DFT results

Compound; System; Functional; Remark; Result
initially bare Ir(100), after adsorbing 0.9 I per nm²; removal of one surface atom as Ir(g), 1.18 nm² cell; RPBE//r²SCAN+rVV10; "not checked against measurements; an upper bound"; removal energy (at the easiest site found, with any ligands taken from the surface) 6.85 eV
CH2OH adsorbed on Rh(111) precovered with 1.9 (MeCp) per nm²; 1.57 nm² cell; optB88-vdW//rev-vdW-DF2; "the same calculation in rev-vdW-DF2 missed its lab check on clean surfaces; the clean surface's cell may differ in width"; change in adsorption energy from the clean surface (positive if weaker) 0.09 eV